Compound & System & Method & Remark & Result \\
\hline
bare monoclinic HfO2(001) & surface Hf atom (bonded to 4 O, and to 5 C of the adsorbate; 0.7 Å below the adsorbate-free surface's top heavy atom) beside intact adsorbed Ru(EtCp)2, coverage 0.95 per nm² & HSE06 ΔSCF on r2SCAN+rVV10 geometries & its lab check passed, but had no case like this; the surface is metastable, as it has a lower form; partly dissociated, with a bond stretched by over 18%; a bond of the surface opens; less sure for a transition metal in a compound & hafnium 4f7/2 core-electron binding energy shift (ΔCEBE) from the same level in the substrate -0.28 eV \\
Ru(0001), with a quarter layer of O in hcp hollows (2×2) & Hf atom (bonded to 4 N, and to O of the surface) of intact adsorbed Hf(NEt2)4, coverage 0.57 per nm² & RPBE ΔSCF on r2SCAN+rVV10 geometries & not checked against measurements; less sure for a transition metal in a compound & core-level Hf 4f7/2 binding-energy shift (relative to Hf bonded to 4 N in gaseous Hf(NEt2)4, after adding the adsorbate-free surface's work function) 0.33 eV \\
α-quartz SiO$_2$(10$\bar{1}$0) with 7.6 vicinal ≡Si-OH per nm² & Hf atom (bonded to 4 Cl, and to O of the surface) of intact adsorbed HfCl4, areal coverage of 0.76 per square nanometer & HSE06 ΔSCF on r2SCAN+rVV10 geometries & not checked against measurements; less sure for a transition metal in a compound & Hf 4f7/2 BE shift from Hf with 4 bonded Cl neighbors in HfCl$_4$ vapor -0.96 eV \\
bare β-Si$_3$N$_4$ (0001) surface & Hf atom (bonded to 3 N and C, and to 3 N of the surface) of intact adsorbed HfCp(NMe2)3, areal coverage of 0.67 per square nanometer & PBEsol ΔSCF on r2SCAN+rVV10 geometries & not checked against measurements; the surface is metastable, as it has a lower form; partly dissociated, with a bond stretched by over 18%; at best metastable, as a reacted form is lower; less sure, as electrons probably drifted into a level that the hole pulls down; less sure for a transition metal in a compound & Hf 4f7/2 BE shift vs. Hf bound to 3 N and 5 C in CpHf(NMe2)3 vapor 1.69 eV \\
zinc-blende ZnS(110) surface with one H$_2$S for every top-layer Zn, a third of them dissociated into SH and H & Hf atom (in Cl4Hf; bonded to 4 Cl, and to 2 S of the surface) of reacted HfCl4 (turned into Cl4H2HfS (with H2S from the slab, on S and Zn)), areal coverage of 0.82 per square nanometer & HSE06 ΔSCF on r2SCAN+rVV10 geometries & not checked against measurements; the surface is metastable, as it has a lower form; other products may be lower; less sure, as electrons probably drifted into a level that the hole pulls down; less sure for a transition metal in a compound & Hf 4f7/2 BE shift from Hf with 4 bonded Cl neighbors in HfCl$_4$ vapor -2.11 eV \\
clean MgO(100) & Hf atom (bonded to 4 N, and to O of the surface) of intact adsorbed Hf(NEtMe)4, areal coverage of 0.71 per square nanometer & HSE06 ΔSCF on r2SCAN+rVV10 geometries & not checked against measurements; less sure for a transition metal in a compound & Hf 4f7/2 BE shift (ref. Hf bound to 4 N in gaseous TEMAH) -0.01 eV \\
hydroxylated (1$\bar{1}$02) surface of α-Al$_2$O$_3$ with OH coverages of 4.1 nm⁻² (terminal) and 4.1 nm⁻² (bridging) & Hf atom (bonded to 4 Cl, and to 3 O of the surface) of intact adsorbed HfCl4, areal coverage of 0.82 per square nanometer & PBEsol ΔSCF on r2SCAN+rVV10 geometries & not checked against measurements; a bond of the surface opens; less sure for a transition metal in a compound & Hf 4f7/2 BE shift from Hf with 4 bonded Cl neighbors in HfCl$_4$ vapor -2.28 eV \\